According to r2SCAN meta-GGA, B at a Si site of the [001] Σ5 (310) symmetric tilt grain boundary in C1 (CaF2-type) CoSi2 (replacing Si at the most compressed boundary site, coverage of one solute atom per 0.89 nm²) (remark: not checked against measurements) has a segregation energy from substitutional solution in the CoSi2 bulk (negative when the solute is bound) of -1.03 eV.